Task: estimate the r²SCAN result for K2GdBr5 in #62 (remark: the magnetic order is undecided).
Answer: net magnetic moment μ 0.9 μB/atom

Task: estimate the HSEsol result for Pb<sub>4</sub>Pt<sub>3</sub>Sn<sub>5</sub>O<sub>24</sub> in No. 3.
Answer: net magnetic moment μ 0.0 μB/atom

Q: What does r2SCAN+rVV10 give for PbHf<sub>2</sub>SnSe<sub>2</sub>S<sub>4</sub> in No. 14?
A: The net magnetic moment μ is 0.0 μB/atom.

Q: What does r2SCAN+U+rVV10 give for VSbO<sub>5</sub> in No. 15?
A: The net magnetic moment μ is 0.0 μB/atom.

Q: What does LDA give for CsHf2Te3Se in P21/m?
A: The net magnetic moment μ is 0.0 μB/atom.

Task: estimate the r2SCAN+U result for CuVO<sub>4</sub> in No. 74.
Answer: net magnetic moment μ 0.0 μB/atom

Task: estimate the r²SCAN result for ThMn<sub>7</sub>Pt<sub>24</sub> in No. 123 (remark: the magnetic order is undecided).
Answer: net magnetic moment μ 0.1 μB/atom

Q: What does r²SCAN give for Cu27Pb2Sn24Bi4 in C2/m?
A: The net magnetic moment μ is 0.0 μB/atom.